First-principles data

formula & symmetry & system & theory & calculated VBM–CBM gap [eV] \\
\hline
Zr2NiSi2 & Immm & on the lattice of Zr2PdSi2 & DFT-r2SCAN & 0.00 \\
Pb2SnHgS4 & P2/m & - & DFT-HSE06 & 0.00 \\
monoclinic C$_{2}$H$_{6}$Cl$_{2}$SO & P2$_{1}$ & - & DD-r²SCANH & 5.19 \\
hexagonal ScIn$_{3}$C$_{3}$ & P6$_{3}$/mmc & - & SG4 & 0.42 \\